Pd13Al9 [P-3m1, no. 164], point defect Pt_Pd (site 1 of 4), 1 out of 26 | HSE06 hybrid DFT | energy of substitution: -0.02 eV
Lu2SiO5 [P21/c], Se substituting for O (site 2 of 5), 1 in 20 | DFT (PBEsol) | energy of substitution: 4.55 eV
K2NaInAs2 [C2/c], P substituting for As, 1 in 8 | DFT-LDA (remark: doubtful: it includes the strain energy of another functional's geometry) | energy of substitution: 0.21 eV
CaCuBi [P4/nmm, no. 129], point defect Sn_Bi, 1 out of 8 | r2SCAN+SOC (remark: doubtful: it includes the strain energy of another functional's geometry) | energy of substitution: -0.11 eV
Ta3W4Cr [P4/mmm, no. 123], point defect Mn_Cr, 1 out of 4 | MACE-MPA-0 (machine-learned potential) | energy of substitution: -0.08 eV
LaIr2B2N [I4/mmm], Rh substituting for Ir, 1 in 10 | PET-OMat-S (machine-learned potential) | energy of substitution: -0.07 eV
HP2-SiS2 [P21/c, no. 14], point defect Ir_Si (site 1 of 3), 1 out of 12 | OFR2 (remark: doubtful: it includes the strain energy of another functional's geometry) | energy of substitution: 3.07 eV
Pd13B2 [P-1, no. 2], point defect Li_Pd (site 6 of 7), 1 out of 26 | r2SCAN meta-GGA | energy of substitution: -0.65 eV
Na3InSb2 [P21/c], Ge substituting for Sb (site 3 of 4), 1 in 16 | r2SCAN meta-GGA | energy of substitution: 1.48 eV
FrAuCl3 [I4/mmm, no. 139], point defect Te_Cl (site 1 of 2), 1 out of 24 | r2SCAN+D3(BJ)-ATM (remark: doubtful: it includes the strain energy of another functional's geometry) | energy of substitution: 2.67 eV
MgVO3 [Cmcm, no. 63], point defect Sb_Mg, 1 out of 6 | DFT (PBEsol) | energy of substitution: 5.64 eV
TiNb10 [C2/m, no. 12], point defect Ta_Nb (site 1 of 5), 1 out of 30 | r2SCAN meta-GGA | energy of substitution: 0.02 eV